A (101) film of Nb2Pt (about 12 Å thick) was studied in r2SCAN, where its work function equals 4.4 eV.
Mg3Ru2Y4(110) (space group P2/m, #10) (13.6 Å thick film) was studied in PBEsol, where its work function equals 3.2 eV.
Within r2SCAN+SOC, GaGe2Ir(110) (space group Cmcm, #63) (7.1 Å thick film) is found to have a work function of 4.5 eV.
Within r2SCAN, LuZn2(110) (space group Imma, #74) (3.7 Å thick film) is found to have a work function of 3.6 eV.
Within r2SCAN, AlCCrTa(11-20) (space group P-6m2, #187) (4.5 Å thick film) (remark: doubtful: the cell's symmetry or starting geometry may have kept it from a lower structure) is found to have a work function of 4.0 eV.
Within r2SCAN+rVV10, Heusler MnRu2Sn(110) (6.5 Å thick film) (remark: not the ground state) is found to have a work function of 4.5 eV.
Within HSE06, CoGeTi(10-10) (space group P63mc, #186) (13.7 Å thick film) is found to have a work function of 4.7 eV.
Within HSE06, the (110) surface of Ru3GeSi2 (space group P4/mmm) (4.2 Å film) is found to have a work function of 4.7 eV.